Calculated properties

formula & case & functional & remark & electron affinity from the bulk CBM, averaged over both surfaces [eV] \\
\hline
a free-standing (011) film of 12 cation layers cut from monoclinic (P21/c) HfO2 & bare & one-shot HSE06 on r2SCAN+rVV10 orbitals and geometries & not checked against measurements; the k-mesh can miss a band edge & 1.34 \\